DFT results

formula & space group & theory & average DOS within approximately ±0.4 eV of the Fermi level [states/eV per atom] \\
\hline
ZrHfMo4N6 & P-3m1 & PBE & 0.365 \\